compound, system, theory, remark, initial-state zinc 1s core-electron binding energy minus its mean value in the film without defects [eV], "ΔEB(Zn 1s, initial state) with respect to the same site in the defect-free cell [eV]"
"indium zinc oxide (amorphous, 1 In per 2 Zn)", "Zn atom (bonded to 4 O; 3.00 Å from the defect) at interstitial H (charge +1; as a hydroxyl; nearest metals Zn at 2.4 Å, Zn at 2.5 Å, Zn at 2.6 Å, In at 2.7 Å and Zn at 3.0 Å)", r2SCAN, "not checked against measurements; a learned potential made the glass; without the cell's charged background, about 0.2 eV higher per unit of positive charge; with the core hole its sign may differ", 0.01, -0.17
"amorphous mixed oxide of indium, gallium and zinc in the atomic proportions 5:1:3", "Zn atom (bonded to 4 O; 3.58 Å from the defect) at an O vacancy holding one H (charge -1; as H on metal; the missing O was bonded to 2 In, 1 Ga and 1 Zn; nearest metals Ga at 1.8 Å, In at 2.1 Å, In at 2.2 Å, Zn at 2.2 Å and In at 3.5 Å)", r2SCAN, "not checked against measurements; a learned potential made the glass; it may ionize in a larger cell; metals trap two of the electrons, and in HSE06 such forms are almost never as stable as charge +1; without the cell's charged background, about 0.2 eV higher per unit of positive charge; with the core hole its sign may differ", 0.17, 0.14
"amorphous mixed oxide of indium, gallium and zinc in the atomic proportions 1:3:6", "Zn atom (with a share of the trapped electrons; neighbours O at 2.00, 2.02 and 2.05 Å; nearest metal Zn at 2.53 Å; 1.69 Å from the defect) at an O vacancy (charge 0; the missing O was bonded to 1 Ga and 3 Zn; nearest metals Zn at 1.7 Å, Zn at 1.7 Å, Zn at 1.9 Å, Ga at 2.1 Å and Ga at 3.3 Å)", r2SCAN, not checked against measurements; a learned potential made the glass; with the core hole its sign may differ, 0.67, 0.38
amorphous Ga-Zn oxide (Ga:Zn = 1:1), "Zn atom (neighbours O at 1.97, 2.05, 2.17 and 2.49 Å; H at 1.63 Å; nearest metal Ga at 2.90 Å; 1.63 Å from the defect) at an O vacancy with one H 2.5 Å away (charge -1; as H on metal; the missing O was bonded to 1 Ga and 2 Zn; the metals nearest to the vacant site are Ga at 1.6 Å, Zn at 1.7 Å, Zn at 2.2 Å, Ga at 2.9 Å and Ga at 3.3 Å)", r2SCAN, "not checked against measurements; a learned potential made the glass; metals trap two of the electrons; without the cell's charged background, about 0.2 eV higher per unit of positive charge; with the core hole its sign may differ", 0.33, 0.29
"amorphous mixed oxide of indium, gallium and zinc in the atomic proportions 5:1:6", "Zn atom (bonded to 4 O; 3.27 Å from the defect) at an O vacancy with one H 2.6 Å away (charge -1; as H on metal; the missing O was bonded to 2 In and 2 Zn; the metals nearest to the vacant site are In at 1.6 Å, In at 1.9 Å, Zn at 2.6 Å, Zn at 2.7 Å and Zn at 2.9 Å)", r2SCAN, "not checked against measurements; a learned potential made the glass; it may ionize in a larger cell; metals trap two of the electrons, and in HSE06 such forms are almost never as stable as charge +1; without the cell's charged background, about 0.2 eV higher per unit of positive charge; with the core hole its sign may differ", -0.31, -0.05
"amorphous mixed oxide of indium, gallium and zinc in the atomic proportions 1:3:2", "Zn atom (bonded to 4 O; 3.97 Å from the defect) at interstitial H (charge -1; as H on metal; nearest metals In at 1.8 Å, In at 2.3 Å, Ga at 2.4 Å, Ga at 2.7 Å and Ga at 3.1 Å)", r2SCAN, "not checked against measurements; a learned potential made the glass; usually not the lowest form at this charge; includes a lasting rearrangement of the glass; without the cell's charged background, about 0.2 eV higher per unit of positive charge; with the core hole its sign may differ", -0.01, 0.24
"indium zinc oxide (amorphous, 1 In per 3 Zn)", "Zn atom (bonded to 4 O; 3.79 Å from the defect) (the higher in shift of 2 such) at an O vacancy with one H 3.4 Å away (charge -1; as H on metal; the missing O was bonded to 4 Zn; the metals nearest to the vacant site are In at 1.8 Å, Zn at 1.9 Å, Zn at 1.9 Å, Zn at 2.7 Å and Zn at 3.1 Å)", r2SCAN, "not checked against measurements; a learned potential made the glass; it may ionize in a larger cell; metals trap two of the electrons, and in HSE06 such forms are almost never as stable as charge +1; without the cell's charged background, about 0.2 eV higher per unit of positive charge; with the core hole its sign may differ", -0.02, 0.10
amorphous Ga-Zn oxide (Ga:Zn = 1:2), "Zn atom (bonded to 3 O; to 4 O without the defect; 2.59 Å from the defect) at an O vacancy holding one H (charge +1; as H on metal; the missing O was bonded to 1 Ga and 3 Zn; nearest metals Ga at 1.7 Å, Zn at 2.2 Å, Zn at 2.3 Å, Zn at 2.6 Å and Zn at 3.4 Å)", r2SCAN, "not checked against measurements; a learned potential made the glass; without the cell's charged background, about 0.2 eV higher per unit of positive charge; with the core hole its sign may differ", 0.90, 0.93
"amorphous mixed oxide of indium, gallium and zinc in the atomic proportions 1:1:4", "Zn atom (neighbours O at 1.93, 1.94 and 2.05 Å; H at 1.86 Å; nearest metal Zn at 2.91 Å; 1.86 Å from the defect) at an O vacancy holding one H (charge +1; as H on metal; the missing O was bonded to 2 In and 2 Zn; nearest metals In at 1.9 Å, Zn at 2.0 Å, Zn at 2.2 Å, In at 3.0 Å and Ga at 3.0 Å)", r2SCAN, "not checked against measurements; a learned potential made the glass; without the cell's charged background, about 0.2 eV higher per unit of positive charge; with the core hole its sign may differ", 1.00, 1.04
a-InGaZnO4 obtained at a quenching rate of 3 K ps⁻¹, "Zn atom (bonded to 4 O and 1 H; to 4 O without the defect; 2.18 Å from the defect) at an O vacancy with one H 3.7 Å away (charge -1; as H on metal; the missing O was bonded to 1 In, 1 Ga and 2 Zn; the metals nearest to the vacant site are Ga at 1.2 Å, Ga at 1.7 Å, Ga at 2.8 Å, Zn at 3.0 Å and In at 3.3 Å)", r2SCAN, "not checked against measurements; a learned potential made the glass; it may ionize in a larger cell; metals trap two of the electrons, and in HSE06 such forms are almost never as stable as charge +1; without the cell's charged background, about 0.2 eV higher per unit of positive charge; with the core hole its sign may differ", 0.28, -0.02
"amorphous mixed oxide of indium, gallium and zinc in the atomic proportions 1:1:2", "Zn atom (bonded to 4 O; 2.59 Å from the defect) at interstitial H (charge -1; as H on metal; nearest metals Zn at 1.7 Å, Ga at 1.7 Å, Zn at 2.6 Å, Ga at 3.2 Å and In at 3.3 Å)", r2SCAN, "not checked against measurements; a learned potential made the glass; usually not the lowest form at this charge; includes a lasting rearrangement of the glass; without the cell's charged background, about 0.2 eV higher per unit of positive charge; with the core hole its sign may differ", -0.14, 0.14
"gallium zinc oxide (amorphous, 1 Ga per 5 Zn)", "Zn atom (bonded to 4 O; 2.88 Å from the defect) at an O vacancy holding one H (charge -1; as H on metal; the missing O was bonded to 1 Ga and 2 Zn; nearest metals Ga at 1.5 Å, Zn at 1.5 Å, Zn at 1.9 Å, Zn at 3.1 Å and Zn at 3.2 Å)", r2SCAN, "not checked against measurements; a learned potential made the glass; it may ionize in a larger cell; metals trap two of the electrons, and in HSE06 such forms are almost never as stable as charge +1; without the cell's charged background, about 0.2 eV higher per unit of positive charge; with the core hole its sign may differ", 0.15, 0.02
"amorphous mixed oxide of indium, gallium and zinc in the atomic proportions 4:1:1", "Zn atom (bonded to 4 O; 2.28 Å from the defect) at interstitial H (charge -1; as a hydroxyl; nearest metals Zn at 2.3 Å, In at 2.6 Å, In at 2.6 Å, Zn at 2.9 Å and In at 3.0 Å)", r2SCAN, "not checked against measurements; a learned potential made the glass; it may ionize in a larger cell; metals trap two of the electrons, and in HSE06 such forms are almost never as stable as charge +1; without the cell's charged background, about 0.2 eV higher per unit of positive charge; with the core hole its sign may differ", 0.30, 0.13
amorphous In-Ga-Zn oxide (In:Ga:Zn = 2:1:2), "Zn atom (neighbours O at 1.93, 1.95 and 1.99 Å; H at 1.65 Å; nearest metal Zn at 2.73 Å; 1.65 Å from the defect) at an O vacancy holding one H (charge -1; as H on metal; the missing O was bonded to 2 In and 2 Zn; nearest metals In at 2.0 Å, Zn at 2.0 Å, In at 2.1 Å, Zn at 2.3 Å and Ga at 3.4 Å)", r2SCAN, "not checked against measurements; a learned potential made the glass; it may ionize in a larger cell; metals trap two of the electrons, and in HSE06 such forms are almost never as stable as charge +1; without the cell's charged background, about 0.2 eV higher per unit of positive charge; with the core hole its sign may differ", 0.59, 0.08
"amorphous mixed oxide of indium, gallium and zinc in the atomic proportions 2:1:3", "Zn atom (bonded to 4 O; 3.65 Å from the defect) at an O vacancy holding one H (charge +1; as H on metal; the missing O was bonded to 1 In and 2 Zn; nearest metals Zn at 1.8 Å, In at 2.0 Å, Zn at 2.6 Å, Zn at 3.4 Å and Zn at 3.4 Å)", r2SCAN, "not checked against measurements; a learned potential made the glass; without the cell's charged background, about 0.2 eV higher per unit of positive charge; with the core hole its sign may differ", -0.14, -0.03
"gallium zinc oxide (amorphous, 2 Ga per 1 Zn)", "Zn atom (bonded to 4 O; 3.46 Å from the defect) at an O vacancy holding one H (charge +1; as H on metal; the missing O was bonded to 3 Ga; nearest metals Ga at 1.6 Å, Ga at 2.7 Å, Ga at 3.2 Å, Ga at 3.4 Å and Zn at 3.4 Å)", r2SCAN, "not checked against measurements; a learned potential made the glass; without the cell's charged background, about 0.2 eV higher per unit of positive charge; with the core hole its sign may differ", 0.49, -0.10